{"compound": "missing O atom with 2 H atoms added, near the boundary of amorphous Al₂O₃ on amorphous InGaZnO₄", "system": "1.5 Å into the amorphous InGaZnO4 from interface 1", "method": "HSE06", "remark": "one site in one model; a nearby site is lower; a lower state of another sort isn't counted; a lower structure may be missing; the passivant doesn't stay bonded at the defect; includes a wider rearrangement of the stack; not checked against measurements", "binding energy (positive if bound) relative to 2 separate atoms of interstitial H 4.7 Å into the amorphous InGaZnO₄, Fermi level at the VBM of amorphous InGaZnO₄ [eV]": -0.74, "energy gained by binding 2 separate interstitial H atoms from 4.7 Å into a-InGaZnO₄ (positive if bound), E_F at the middle of the a-InGaZnO₄ band gap [eV]": -0.74}